Simulation summary

InMg (310) [I4_1/a, #88] by r2SCAN -> WF 3.90 eV
Bi2Ca3Se4Y3 (01-13) [P-3m1, #164] by r2SCAN+rVV10 -> WF 2.78 eV
BeScSi (10-11) [P6_3/mmc, #194] by r2SCAN+rVV10 -> WF 3.67 eV
Sn4SbPTe4 [C2/m], (001) surface by r2SCAN -> WF 4.00 eV
L11 PtCu [R-3m], (01-12) surface by r2SCAN -> WF 5.31 eV
La3Li4Pt4 (015) [Immm, #71] by r2SCAN -> WF 2.90 eV
TaW2Si5 [P4/mmm], (102) surface by r2SCAN -> WF 4.84 eV
La2NiP2 [P63/mmc], (10-13) surface, no spin by r2SCAN -> WF 3.37 eV
Cu4Hf3Si2 (20-21) [P-62m, #189] by r2SCAN -> WF 4.15 eV
PReRu (101) [Pnma, #62] by r2SCAN -> WF 4.82 eV
Nb6Zr (10-11) [R-3, #148] by r2SCAN -> WF 3.80 eV
Ta3Mo4Re2Fe [P4/mmm], (215) surface by r2SCAN -> WF 4.09 eV